Computed values

## non-crystalline In–Ga–Zn oxide with [In]:[Ga]:[Zn] = 1:4:1, O atom (of a hydroxyl; neighbours Ga at 1.90 Å (which has 5 O), Ga at 2.00 Å (6 O); H at 0.963 Å; 0.96 Å from the defect) at interstitial H (charge -1; as a hydroxyl; nearest metals Ga at 2.4 Å, Ga at 2.4 Å, Ga at 2.5 Å, In at 2.7 Å and In at 2.9 Å)
HSE06 ΔSCF on r2SCAN geometries results
remark: a learned potential made the glass; metals trap two of the electrons, and in HSE06 such forms are almost never as stable as charge +1; includes a lasting rearrangement of the glass; without the cell's charged background, about 0.2 eV higher per unit of positive charge
O 1s BE shift vs. mean O BE of the defect-free film: 1.11 eV